{"compound": "Mo2SSeTe2", "space_group": "R3m", "method": "r²SCAN+rVV10+SOC", "remark": "doubtful: it includes the strain energy of another functional's geometry", "E_form [eV atom⁻¹]": -0.56}
{"compound": "LaSbO4", "space_group": "I41/a", "method": "r²SCAN+D3(BJ)", "remark": "doubtful", "hole effective mass (harmonic mean over directions) [mₑ]": 4.027}
{"compound": "MgZrZn intermetallic", "space_group": "P4/nmm", "method": "r2SCAN meta-GGA", "c-axis resistivity scaling figure of merit (ρ0λ) [10⁻¹⁶ Ω m²]": 33.96}
{"compound": "A15-type V₃Ge", "system": "uniaxial strain ∥ [110]: +2.4%", "method": "SCAN+rVV10", "electronic DOS in a window of about ±0.2 eV centered on the Fermi energy [states/eV per atom]": 1.290, "E_strain [meV atom⁻¹]": 1.619, "uniaxial stress (tension positive) [GPa]": 3.720}
{"compound": "NbIrTiAl intermetallic", "space_group": "F4̄3m", "method": "DFT (PBEsol)", "remark": "not the ground state", "electronic DOS in a window of about ±0.2 eV centered on the Fermi energy [states/eV per atom]": 1.030, "avg. Fermi velocity vF [10⁵ m/s]": 2.409, "spin polarisation of the electronic states near the Fermi level [%]": -0.67, "largest atomic spin magnetic moment [μB]": 1.149}
{"compound": "Ga₆AlBi₇ intermetallic", "space_group": "R3m", "method": "PET-MAD-S 1.6 (machine-learned potential)", "B0 [GPa]": 43}
{"compound": "SrCu₃Zn₂ intermetallic", "space_group": "P6/mmm", "system": "cell parameters taken from SrRh₃Zn₂", "method": "rMS-RPBEl", "computed band gap Eg [eV]": 0.00}
{"compound": "stannite CdAg₂GeSe₄", "method": "HSE06 hybrid DFT", "computed band gap Eg [eV]": 0.88}
{"compound": "Au₂CuAsSe₄", "space_group": "I4̄2m", "method": "DFT (PBEsol)", "lowest ω_opt(Γ) (< 0 if imaginary) [1/cm]": 23.80}
{"compound": "YZnGa₂Al₄ intermetallic", "space_group": "P4/mmm", "method": "r2SCAN meta-GGA", "E_form [eV atom⁻¹]": -0.23}
{"compound": "titanium niobium boride (TiNbB₄)", "space_group": "Pmma", "system": "periodic 2/2 multilayer", "method": "SevenNet-l3i5 (machine-learned potential)", "volume [Å³ per atom]": 9.0}
{"compound": "NiAs-type barium oxide", "space_group": "P6₃/mmc", "system": "starting from the P63/mmc structure", "measured": "BaO (NaCl type, Fm-3m): bulk modulus = 69 GPa", "method": "DFT (PBEsol)", "B0 [GPa]": 77}
{"compound": "elpasolite Cs2NaLuBr6", "space_group": "Fm-3m", "method": "r2SCAN meta-GGA", "E_form [eV atom⁻¹]": -2.20}
{"compound": "rubidium potassium scandium chloride (RbK₂ScCl₆)", "space_group": "R3̄", "method": "r2SCAN meta-GGA", "volume [Å³ per atom]": 32.1}
{"compound": "AlAgSSe", "space_group": "I2₁2₁2₁", "method": "optB88-vdW", "hole effective mass (harmonic mean over directions) [mₑ]": 1.069}
{"compound": "CaScNi₂Ga₂ intermetallic", "space_group": "P3̄m1", "method": "DFT-LDA", "electronic DOS in a window of about ±0.2 eV centered on the Fermi energy [states/eV per atom]": 0.720}